{"formula": "gas-phase abstraction TiCpCl3 + GeH3 → TiCpCl2 + GeH3Cl", "xc": "CCSD(T)//ωB97X-D3(BJ)", "remark": "the same calculation in ωB97M-V missed its lab check on transition metals' reaction enthalpies", "Δ_rH(298 K) [kJ mol⁻¹]": -53.8}
{"formula": "zincblende zinc(II) sulfide", "sg": "F-43m", "case": "Sb replacing Zn", "xc": "r2SCAN", "Q_Bader(Sb), q = +3 [e]": 1.70, "Q_Bader(Sb), q = +2 [e]": 1.42, "Q_Bader(Sb), q = +1 [e]": 1.26, "Q_Bader(Sb), q = 0 [e]": 0.87, "Q_Bader(Sb), q = -1 [e]": 0.55}
{"formula": "single Ge atom adsorbed on Ag(100)", "xc": "r²SCAN+rVV10", "minimum adatom–Ag distance in the ground-state adsorption geometry [Å]": 2.56, "height above the topmost atom of the clean surface at the most stable adsorption site [Å]": 1.45, "Bader charge at the most stable site [e]": 0.13, "magnitude of the adatom's Hirshfeld magnetic moment (spin only) at the lowest-energy site [μB]": 0.00}
{"formula": "β-trisilicon tetranitride", "sg": "P63/m", "case": "Zn replacing Si, zero charge, 2 unpaired e⁻, directional avg.", "xc": "r²SCAN + T-matrix and Boltzmann transport", "remark": "this method missed its lab check; leaves out scattering by the defect's spin or reorientation; may not be converged in the phonon mesh; rough, as it's largely extrapolated to long waves; this method makes the pure crystal's conductivity far too high; the force constants are rough; sensitive to a small gap between the defect's levels", "lattice thermal conductivity κ_L (300 K, 1e21 defects/cm³) [W/m-K]": 24.3}
{"formula": "Al(N(CH3)2)2(acac) adsorbed on Al/Cu-terminated η2-CuAl(001) (axes b < c < a)", "case": "acac: acetylacetonate", "xc": "r²SCAN+rVV10//rev-vdW-DF2", "remark": "the same calculation in rev-vdW-DF2 missed its lab check", "binding energy to the surface (negative if bound) [eV]": -3.38, "formation energy (reference states: Al(s), CH4(g), H2O(g), NH3(g), H2(g)) [eV]": 4.51}
{"formula": "amorphous indium-gallium oxide (1:1 In:Ga)", "case": "Ga atom (bonded to 4 O at 1.84 to 1.92 Å), quenched sample no. 7, free of defects", "xc": "HSE06 on r²SCAN geometries", "remark": "such values missed their lab check; a learned potential made the glass", "⁷¹Ga quadrupole coupling constant (C_Q) [MHz]": -21.2}
{"formula": "MgSiO3 with an amorphous structure", "case": "reaction Si-O + H2 → Si-H + H-O of one molecule with one Si-O bond, one scissile bond (1.56 Å, chosen for a low TS), attacked Si center bound to 4 O, leaving-group O to 1 Si and 1 Mg at 144° to the scissile bond", "xc": "transition-state theory on r²SCAN+rVV10", "remark": "not checked against measurements; a learned potential made the glass; the search is unsure in glasses with a metal; includes the molecule's move from another atom, where it may react more easily; the attacked bond doesn't fully break; no tunnelling or back reaction", "log10 of the first-order rate constant in s⁻¹ at 400 °C for a molecule adjacent to the bond": -0.8, "log10 of the first-order rate constant in s⁻¹ at 900 °C for a molecule adjacent to the bond": 4.6}
{"formula": "amorphous InGaZnO_x (In/Ga/Zn molar ratio 2/1/1)", "case": "In atom (bonded to 6 O at 2.12 to 2.30 Å), quenched sample no. 8, free of defects", "xc": "r2SCAN", "remark": "such values missed their lab check, which had only other elements; a learned potential made the glass", "¹¹⁵In quadrupole coupling C_Q (eQV_zz/h) [MHz]": -98, "asymmetry η_Q of the quadrupole coupling tensor": 0.85}
{"formula": "initially clean (100) surface of cubic TaN after 5.2 N per nm² were each replaced by 3 Cl", "case": "reaction N(surface) + 3/2 Cl2(g) → 3 Cl(surface) + 1/2 N2(g), surface area of 0.77 nm² per cell", "xc": "RPBE//r²SCAN+rVV10", "remark": "not checked against measurements; a rebuilt layer, which a real surface needn't reach; r2SCAN+rVV10's magnetism here may be an artefact; the slab may be too thin; the starting surface has a lower form", "mean energy of reaction for building up this coverage from zero [eV]": -4.31}
{"formula": "SiGe (F-43m) with a substitutional vanadium concentration of 1.5×10²¹ cm⁻³ (6.25% of the germanium sublattice)", "case": "ordered alloy, periodic dopants (q = 0, site sym. -43m), undoped r2SCAN cell", "xc": "r2SCAN", "remark": "not checked against measurements", "average V nearest-neighbor distance [Å]": 2.440, "displacement Δr of V relative to the host lattice site [Å]": 0.00, "spin magnetic moment per dopant atom [μB]": 2.11, "average nearest-neighbor distance of the replaced atom in the undoped crystal [Å]": 2.402}
{"formula": "rutile titania", "sg": "P42/mnm", "case": "Pd replacing Ti, charge -1, spin 1/2, about D2h symmetry, nucleus: Ti with 6 O at 1.87 to 2.00 Å, 3.58 Å from the atom with the most spin, mean of 4 alike", "xc": "PBEsol on HSE06 geometries", "net spin within the atom's Voronoi cell [electrons]": 0.045}
{"formula": "reaction Hf(CH3O)(MeCp)2(NH3)* → Hf(CH3O)(MeCp)2(NH2)* + H* on Hf/N-terminated HfN(100)", "xc": "RPBE//rev-vdW-DF2", "remark": "this method puts whole depositions too far uphill", "reaction energy E_rxn, non-interacting separate adsorbates [eV]": -1.82}
{"formula": "interstitial O near the a-ZrO2/a-SiO2 interface", "case": "amorphous ZrO2 layer, 0.6 Å away from interface 1, bonded to 2 oxygen when the charge is +2, and to 2 silicon and 1 zirconium when it is -2", "xc": "HSE06", "remark": "one site in one model; its depth differs with its charge", "total spin magnetisation in charge state +2 [μB]": 0.00, "length of the shortest bond formed by the O atom, with O, in the +2 charge state [Å]": 1.414, "IAO charge on the oxygen atom (q = +2) [e]": 0.02}
{"formula": "the reaction N2O* → N2* + O* on Mo(110) precovered with 1.7 C6H6 per nm²", "case": "1.75 nm² cell", "xc": "harmonic transition-state theory on optB88-vdW//rev-vdW-DF2", "remark": "the same calculation in rev-vdW-DF2 missed its lab check on clean surfaces' barriers", "common logarithm of the rate constant of the back reaction in s⁻¹ per site, at 300 °C and unit coverages": -15.5, "log10(reaction probability per collision from the gas) at 300 °C, site blocking by the layer ignored": 0.0}
{"formula": "N-Si2 dangling bond near the polar Al0.25Ga0.75N/Si3N4 interfaces", "case": "4.8 Å into the amorphous Si3N4 from interface 2, the N face, (000-1), of Al0.25Ga0.75N against Si3N4, total charge +1, reaction: N-H + H on an anion → bare N + H2", "xc": "r2SCAN", "remark": "one path at one site in one model; the end was held apart, and is no minimum; a doubtful saddle; no saddle lies above both ends; more than one step, with one saddle converged; the path dips below its start; only H's modes are counted; not checked against measurements", "change in forward barrier height due to zero-point energy, for hydrogen [eV]": -0.218, "ZPE correction to E_a,fwd with D in place of H [eV]": -0.154, "ΔZPE of the reverse barrier with hydrogen [eV]": 0.000, "zero-point energy correction to the reverse barrier for deuterium [eV]": 0.000, "zero-point vibrational energy (ZPVE) correction to the energy of reaction, with H [eV]": -0.218, "zero-point energy correction to the reaction energy, with deuterium [eV]": -0.154}
{"formula": "4H-carborundum", "case": "complex formed by Mg replacing Si and Mg replacing Si, h and k Si sites, moment 2 μB for q = 0 and 3 μB for q = -1, metastable structure for q = 0", "xc": "DD-r²SCAN", "remark": "may be a broken-symmetry spin state; the spin is unsure; such barriers missed their lab check, and real ones can be far lower", "Marcus barrier for hole capture in charge state -1 [eV]": 0.14}
{"formula": "glassy Ga2O3", "case": "Ga atom (bonded to 4 O; 3.55 Å from the defect) at an O vacancy (charge 0; the missing O was bonded to 3 Ga; nearest metals Ga at 1.4 Å, Ga at 1.7 Å, Ga at 2.3 Å, Ga at 3.3 Å and Ga at 3.4 Å)", "xc": "LAK on r²SCAN geometries", "remark": "such values missed their lab check; a learned potential made the glass; includes a lasting rearrangement of the glass", "⁷¹Ga quadrupole coupling constant (C_Q) [MHz]": -17.2}
{"formula": "the reactant complex of the gas-phase oxidative addition NiCl2 + N2H4 → Ni(NH2)2Cl2", "case": "triplet", "xc": "r²SCAN-D4//ωB97X-D3(BJ)", "remark": "not checked against measurements", "enthalpy relative to the separated reactants at 298 K [kJ mol⁻¹]": -132.1}
{"formula": "V_O in a-In-Ga-O (In:Ga = 1:2)", "case": "n = 32 electron-trap sites, E_F = E_CBM", "xc": "HSE06 (relaxed in HSE06)", "remark": "a learned potential made the glass; not checked against measurements", "fraction of sites with stable charge state +2 [%]": 53, "fraction of sites with stable charge state 0 [%]": 47}
{"formula": "α-aluminium oxide", "case": "interstitial N, charge state +3, free-carrier scattering neglected, defect concentration 1 × 10²⁰ cm⁻³", "xc": "r²SCAN + T-matrix and Boltzmann transport", "remark": "this method missed its lab check on dopants that give free carriers; the defect's scattering is probably a little low", "in-plane (⊥ c) lattice thermal conductivity at room temperature [W/m-K]": 27.9, "lattice contribution to the thermal conductivity in the c direction at room temperature [W/m-K]": 29.4}
{"formula": "encounter complex in the gas-phase protolytic reaction of Mo(OH)2Cl3 with H2O yielding Mo(OH)3Cl2 and HCl", "case": "2S+1 = 2", "xc": "ωB97M-V//ωB97X-D3(BJ)", "remark": "not checked against measurements", "enthalpy relative to the separated reactants at 298 K [kJ mol⁻¹]": -61.8}
{"formula": "encounter complex in the gas-phase protolytic reaction of Sn(CH3)2F2 with HF yielding Sn(CH3)F3 and CH4", "case": "S = 0", "xc": "PBE0-D3(BJ)//ωB97X-D3(BJ)", "remark": "not checked against measurements", "enthalpy relative to the separated reactants at 298 K [kJ mol⁻¹]": -38.2}
{"formula": "IrCl(CO)3 adsorbed on Si-terminated IrSi(011) (b < a < c) precovered with 19.1 Ir nm⁻²", "case": "in-plane cell area 1.57 nm²", "xc": "rev-vdW-DF2", "remark": "an adsorbed state may be short-lived; it may split as it lands", "q_ads (Bader) [e]": -0.39, "adsorbate-induced work function change [eV]": 0.26, "highest unscaled harmonic adsorbate frequency ω_max [1/cm]": 2034}
{"formula": "aluminium nitride", "case": "complex formed by Be replacing Al and Mg replacing Al, q = -1, S = 1/2, approximate Cs symmetry", "xc": "r²SCAN on HSE06 geometries", "total aluminum spin population [electrons]": 0.00, "total beryllium spin population [electrons]": -0.01, "total magnesium spin population [electrons]": 0.03, "total nitrogen spin population [electrons]": 0.97}
{"formula": "adsorbed Al(CH2CHCH2)(N(CH3)2) on Ni2Al3(10-11) with Al termination", "xc": "RPBE//rev-vdW-DF2", "remark": "the same calculation in rev-vdW-DF2 missed its lab check", "formation energy ΔE_f with respect to solid aluminum and gaseous CH4, NH3 and H2 [eV]": 4.25}
{"formula": "amorphous gallium-zinc oxide (5:1 Ga:Zn)", "case": "Ga atom (neighbours O at 1.83, 1.84 and 1.91 Å; H at 1.55 Å; nearest metal Ga at 2.98 Å; 1.55 Å from the defect) at interstitial H (charge -1; as H on metal; nearest metals Ga at 1.6 Å, Zn at 2.2 Å, Zn at 2.8 Å, Ga at 2.9 Å and Ga at 3.0 Å)", "xc": "LAK ΔSCF on r²SCAN geometries", "remark": "not checked against measurements; a learned potential made the glass; usually not the lowest form at this charge; without the cell's charged background, about 0.2 eV higher per unit of positive charge", "E_B(Ga 2p) − ⟨E_B(Ga 2p, defect-free film)⟩ [eV]": -0.07}
{"formula": "the reaction CHCCHCCF2* → CCCHCCF2* + H* on Al/Cu-terminated θ-CuAl2(101)", "xc": "rev-vdW-DF2", "remark": "this method missed its lab check; the surface itself rearranges", "barrier height from the adsorbed reactant to the transition state [eV]": 1.28, "saddle-point energy with respect to the gaseous reactant [eV]": -1.81}
{"formula": "the aqueous cleavage of the B-O bond of [BF3-OSiH3]⁻ (a cluster model of borosilicate glass) by water", "case": "3 further explicit waters, in pure water, an alternative to the lowest path found, dissociative path", "xc": "LC-ωPBE-D3(BJ)/SMD//B3LYP-D4", "remark": "this method missed its lab check; rough, as a constrained structure stands in for a saddle", "Gibbs free energy barrier at 25 °C (largest rise from the reactants or any preceding minimum) [kJ mol⁻¹]": 174.1}
{"formula": "substitutional W on the Al site of the Σ9(221)[1-10] symmetric tilt grain boundary in CsCl-type NiAl", "case": "1.35 solutes per nm² of boundary", "xc": "r2SCAN", "remark": "not checked against measurements; a lower structure may exist", "segregation energy from the same sort of site in bulk NiAl (negative if bound) at the most stable site [eV]": -0.78}
{"formula": "monoclinic (P21/c) Hf0.5Zr0.5O2 with Ce on 12.5% of the cation sites", "case": "clamped to the polar phase's (001) plane at +2% biaxial strain, in its own lowest orientation, one quasi-random Hf14Zr14Ce4O64 cell", "xc": "r²SCAN+rVV10", "remark": "not checked against measurements", "energy referenced to the polar Pca21 film [meV per formula unit]": -43.9}
{"formula": "uncovered (111) face of rhodium", "case": "Mo atom (bonded to 5 Cl, and to 3 Rh of the surface) of intact adsorbed MoCl5, 1.01 nm⁻² coverage", "xc": "r²SCAN ΔSCF on r²SCAN+rVV10 geometries", "remark": "its lab check passed, but had no case like this; includes a rearrangement of the slab; its calibration, in a metal, may not carry over; about the mean of a spin-split line; less sure for a transition metal in a compound", "BE(Mo 3d5/2) relative to the Fermi edge with single-line experimental calibration [eV]": 228.77}
{"formula": "antipolar orthorhombic Pbca ZrO2 with cation fractions of 6.25% lanthanum and 3.12% molybdenum", "case": "zero stress, one Zr29La2MoO64 special quasirandom structure (SQS)", "xc": "r²SCAN+rVV10", "effective coordination number (ECN) of La": 6.9, "mean bond distance of La to its bonded neighbours [Å]": 2.384, "effective coordination number (ECN) of Zr": 6.7, "mean bond distance of Zr to its bonded neighbours [Å]": 2.150, "effective coordination number (ECN) of Mo": 6.3, "mean bond distance of Mo to its bonded neighbours [Å]": 1.971}